{"compound": "Sn₂SiGe₃Se₁₂", "space_group": "P1", "method": "hybrid DFT (HSE06)", "calculated band-gap energy [eV]": 2.2}
{"compound": "Ti2Pt3S5Se5", "space_group": "Cm", "system": "sheet, 2 layers", "method": "r2SCAN+D3(BJ)", "remark": "doubtful: the cells may differ in a second way, such as a distortion that only some of them made, so their differences needn't come from the stated change", "calculated band-gap energy [eV]": 0.4}
{"compound": "strontium yttrium gold selenide (SrYAuSe₃)", "space_group": "P2₁/m", "system": "(0 1 0) face, 6.1 Å thick film", "method": "hybrid DFT (HSE06)", "calculated band-gap energy [eV]": 1.8}
{"compound": "SrMg2F6", "space_group": "P-31m", "system": "(11-20) surface, 10.5 Å film", "method": "HSEsol", "calculated band-gap energy [eV]": 8.2}
{"compound": "intermetallic Ca₂Pd₂Ag(1 0 0) slab", "space_group": "Immm", "system": "6.7 Å thick film", "method": "HSE12s+SOC", "calculated band-gap energy [eV]": 0.0}
{"compound": "InGaO2", "space_group": "R-3m", "method": "hybrid DFT (HSE06)", "calculated band-gap energy [eV]": 0.0}
{"compound": "intermetallic TiRhCoZn", "space_group": "F4̄3m", "method": "r2SCAN+rVV10", "calculated band-gap energy [eV]": 0.0}
{"compound": "rutile MgF₂(1 0 1) slab", "space_group": "P4₂/mnm", "system": "12.8 Å thick film", "lab value": "bulk MgF2 (P42/mnm): band gap = 12.0 eV", "method": "DFT (r2SCAN)", "calculated band-gap energy [eV]": 7.1}